First-principles data

At the r2SCAN level, EuRuIrAs2 [I-4m2] shows a shear modulus μ of 31 GPa and a Young's modulus E of 84 GPa.
According to r2SCAN+rVV10, tetragonal tungstic oxide [P4/nmm] has a shear modulus μ of 100 GPa and a Young's modulus E of 253 GPa.